Simulation summary

[r2SCAN+rVV10] freestanding (110)-oriented rutile TiO2 (P42/mnm) film 6 cation layers thick, 2x1 cell, bare film, Ba-doped at 1 Ti sites with 1 O vacancy, cell area 38 Å², dopants in the 2nd cation layer (remark: not checked against measurements): average effective coordination number of Ba = 10.4, mean barium bond length ⟨d⟩ = 2.820 Å, mean net atomic charge of Ba from Bader analysis = 1.63 e, distance from the O vacancy to the nearest Ba atom = 0.32 Å, average change in the vectors between bonded atoms far from any dopant = 0.05 Å